DFT results

Q: What does PET-OMAD-S (machine-learned potential) give for zirconium nitride (ZrN) (P-62m, hexagonal) (under biaxial strain of +1.2% in the (0001) plane) (remark: without LO-TO splitting)?
A: The top zone-centre optical mode is 628 1/cm.

Q: What does EAM (force field) give for TaW4 (I4/m, tetragonal) (remark: without LO-TO splitting)?
A: The top zone-centre optical mode is 207 1/cm.

Q: What does PBEsol give for Cu2B2S3Se (C2) (-2% biaxial strain in the (001) plane) (remark: without LO-TO splitting)?
A: The top zone-centre optical mode is 678 1/cm.

Q: What does PET-OMAD-S (machine-learned potential) give for TiIrAuCu (Pmmm, orthorhombic) (remark: without LO-TO splitting)?
A: The top zone-centre optical mode is 229 1/cm.